{"formula": "tetragonal Li2HgZrF8", "sg": "I-4", "xc": "at 532 nm, r2SCAN carried to HSE06's gap by Miller's rule", "largest d for like polarisations at 532 nm [pm/V]": 0.88, "powder's d at 532 nm [pm/V]": 0.65, "phase-matched d²/n³ at 532 nm [pm²/V²]": 0.00, "phase-matched effective d at 532 nm in the best direction [pm/V]": 0.00}